DFT results

With r²SCAN+rVV10, we obtain for Y2RhBi [P21/m] an elastic constant (C46) of 3.0 GPa.
With r²SCAN+rVV10, we obtain for CoK2Se2 [Ibam] a gap slope with pressure of -19.6 meV/GPa, a calculated gap slope with log volume of 0.53 eV, a calculated least direct gap slope with log volume of 0.60 eV, a log moment slope with log volume of 0.19 and a hydrostatic bulk modulus of 27.1 GPa.
Calculations on UAcS4 [C2/c] with r²SCAN+rVV10 yield a magnetic moment of 0.00 μB/atom.
Calculations on Fr2GeTe3O12 [R-3m] with r²SCAN shifted to the HSE06 gap yield a calculated onset above band gap of 0.77 eV, an onset of direct absorption at 10 per μm of 4.36 eV, a direct absorption at 589 nm of 0.00 per μm and an efficiency of an ideal solar cell 0.5 μm thick by direct absorption of 3.5 %.
With r²SCAN+U, we obtain for VMgLi2O4 [P2/m] a nearest neighbours (V–O) of 1.86 Å, a nearest neighbours (Mg–O) of 2.04 Å and a nearest neighbours (Li–O) of 2.05 Å.
Calculations on MoSi2-type Ti2Pd [I4/mmm] with DFT-r2SCAN yield a field gradient Vzz (Ti) of 1.94 ×10²¹ V/m², a field gradient's asymmetry (Ti) of 0.00, a quadrupole coupling size (Ti) of 11.6 MHz and a highest NQR line (Ti) of 2.48 MHz.
Calculations on Al4Fe5W [P4/mmm] with DFT-r2SCAN yield a shear modulus of 92.0 GPa, a Young's modulus of 226 GPa, a Poisson ratio of 0.23, a density of 7.48 g/cm³, a hydrostatic bulk modulus of 138 GPa and a universal anisotropy index of 0.99.
Calculations on TlLi3Cl6 [R3] with r²SCAN with spin–orbit coupling yield a valence spin splitting of 36 meV and a conduction spin splitting of 0.00 meV.
Calculations on Zn3MgCa2Ge4 [P-4m2] with DFT-r2SCAN yield a permittivity at 633 nm (ε1) of 11 and a permittivity at 633 nm (ε2) of 18.
With r²SCAN+rVV10, we obtain for Ba3MgUS6 [R-3c] a field gradient Vzz (Ba) of 4.98 ×10²¹ V/m², a field gradient's asymmetry (Ba) of 0.35, a quadrupole coupling size (Ba) of 28.4 MHz, a highest NQR line (Ba) of 14.5 MHz, a field gradient Vzz (Mg) of -0.47 ×10²¹ V/m² and a field gradient's asymmetry (Mg) of 0.00.
With DFT-r2SCAN, we obtain for WTiMgO6 [P-31c] a cohesive energy with spin-orbit coupling of 6.23 eV/atom.
Calculations on Y4PSeS2 [P2/m] with DFT-r2SCAN yield a mean Bader basin volume (Y) of 15.4 Å³, a mean Bader basin volume (P) of 30.1 Å³, a mean Bader basin volume (Se) of 30.7 Å³ and a mean Bader basin volume (S) of 27.9 Å³.
With DFT-r2SCAN, we obtain for Sn2Au3Mg8 [Cmmm] a field gradient Vzz (Sn) of 9.96 ×10²¹ V/m² and a field gradient's asymmetry (Sn) of 0.06.
With r²SCAN+U+rVV10, we obtain for MnHgF2 [R-3m] a states at Fermi level with spin-orbit coupling of 0.014 per eV per atom.
Calculations on La3Ge3Si [Imm2] with DFT-r2SCAN yield a field gradient Vzz (Si) of -4.55 ×10²¹ V/m² and a field gradient's asymmetry (Si) of 0.06.
With DFT-r2SCAN, we obtain for o-MAX AlMo2ScC2 a mean interband ε2 from 800 to 2500 nm of 35.